Crystal & Symmetry & Case & Functional & Atomic magnetic moment of copper [μ_B] & Trace of the relaxation volume tensor [Å3] & d$_{min}$(Cu-Ti) [Å] \\
\hline
Ti (titanium) & P6$_{3}$/mmc & single additional Cu atom, occupying a Ti site after displacing its Ti atom & r2SCAN & 0 & 12.9 & 2.29 \\